Simulation summary

DFT-PBEsol predicts that tetragonal AuAg2MnS4 (space group I-42m) ((001)-plane biaxial strain: +1%, cell clamped out of plane) has a total magnetic moment per atom of 0.25 Bohr magnetons per atom. DFT-HSE06 predicts that tetragonal Mn3Al2Zr (space group P4/mmm) has a total magnetic moment per atom of 1.86 Bohr magnetons per atom. r2SCANh gives rhombohedral FeLa2LiO6 (space group R-3) (remark: not the ground state) a total magnetic moment per atom of 0.30 Bohr magnetons per atom. PBEsol+SOC predicts that rhombohedral NiCo (space group R-3m) has a total magnetic moment per atom of 1.14 Bohr magnetons per atom. Measurements on Co0.5Ni0.5 (alloy, Fm-3m) find a saturation moment per atom of 1.14 μB. DFT-r2SCAN gives tetragonal MnAuCaSi2 (space group I-4m2) a total magnetic moment per atom of 0.80 Bohr magnetons per atom. DFT-PBEsol gives L12 Zn3Mn (remark: not the ground state) a total magnetic moment per atom of 0.59 Bohr magnetons per atom. MGGAC predicts that Fe3CoNi2 (space group P4/mmm) has a total magnetic moment per atom of 1.91 Bohr magnetons per atom. vdW-DF-cx predicts that trigonal VSnHf2Se8 (space group P3m1) has a total magnetic moment per atom of 0.09 Bohr magnetons per atom. DFT-PBEsol gives tetragonal AgEuSeF (space group P4/nmm) (uniaxially strained by +2% along [110]) a total magnetic moment per atom of 1.74 Bohr magnetons per atom. WC gives tetragonal SnMnSr2O6 (space group I4/m) a total magnetic moment per atom of 0.30 Bohr magnetons per atom. r2SCAN+SOC predicts that trigonal GdLi3As2 (space group P-3m1) has a total magnetic moment per atom of 1.16 Bohr magnetons per atom. DFT-r2SCAN predicts that orthorhombic W2HfTiN4 (space group Pmm2) has a total magnetic moment per atom of 0.04 Bohr magnetons per atom. MS2 predicts that cubic NiCu3 (space group Fm-3m) (in the Cu3Al lattice) has a total magnetic moment per atom of 0.00 Bohr magnetons per atom. PBEsol+U gives orthorhombic MnCu2SiSe2Te2 (space group Fmm2) a total magnetic moment per atom of 0.62 Bohr magnetons per atom. r2SCAN+SOC gives D03 GaFe3 (space group Fm-3m) (at a pressure of 6 GPa) a total magnetic moment per atom of 1.89 Bohr magnetons per atom. DFT-r2SCAN gives trigonal Bi2Mn2Ca (space group P-3m1) (remark: not the ground state) a total magnetic moment per atom of 1.97 Bohr magnetons per atom. DFT-r2SCAN gives rhombohedral MnVZr2 (space group R-3m) (in the Zr2VW lattice) a total magnetic moment per atom of 0.76 Bohr magnetons per atom. HSE06+D3(BJ) predicts that monoclinic Au3CuF8 (space group C2/m) has a total magnetic moment per atom of 0.00 Bohr magnetons per atom. DFT-r2SCAN predicts that cubic Co4IrTi (space group F-43m) (remark: doubtful) has a total magnetic moment per atom of 1.16 Bohr magnetons per atom. DFT-HSE06 predicts that orthorhombic Co5Hf (space group Cmmm) (remark: doubtful: the cell isn't fully relaxed) has a total magnetic moment per atom of 1.39 Bohr magnetons per atom. DFT-r2SCAN gives tetragonal VNi2AgS4 (space group P-42m) a total magnetic moment per atom of 0.25 Bohr magnetons per atom. DFT-PBEsol predicts that V3S2Se3Te (space group Cm) has a total magnetic moment per atom of 0.26 Bohr magnetons per atom. rVV10+U predicts that RbCrS2 (space group R3m) (+2% biaxial strain in the (10-10) plane) has a total magnetic moment per atom of 0.75 Bohr magnetons per atom. DFT-r2SCAN gives trigonal RuPbTeO6 (space group P312) (at a pressure of 5 GPa) a total magnetic moment per atom of 0.22 Bohr magnetons per atom. v2-sregTM predicts that NiSbO2 (space group C2221) has a total magnetic moment per atom of 0.26 Bohr magnetons per atom. TASK gives tetragonal MnFr2I2Cl4 (space group I4/mmm) (+0.5% biaxial strain parallel to (001)) a total magnetic moment per atom of 0.33 Bohr magnetons per atom. HSE12 predicts that cubic Cu2NiRh (space group Fm-3m) has a total magnetic moment per atom of 0.42 Bohr magnetons per atom. DFT-r2SCAN predicts that CoPt8 (space group I4/mmm) (remark: doubtful: two programs disagree under PBEsol) has a total magnetic moment per atom of 0.45 Bohr magnetons per atom. r2SCAN+rVV10 gives orthorhombic PtAsO2F6 (space group Cmmm) a total magnetic moment per atom of 0.10 Bohr magnetons per atom. DFT-HSE06 predicts that Zr3TiPb2O4 (space group Amm2) has a total magnetic moment per atom of 0.18 Bohr magnetons per atom. DFT-PBEsol predicts that cubic Co4MnSc (space group F-43m) has a total magnetic moment per atom of 1.51 Bohr magnetons per atom. DFT-HSE06 predicts that hexagonal AlCo (space group P6/mmm) has a total magnetic moment per atom of 0.81 Bohr magnetons per atom.